First-principles data

CdHgZn₂S₄ in P1, #1, P1 order with 58% unlike pairs; DFT-PBEsol; formation enthalpy -0.59 eV per atom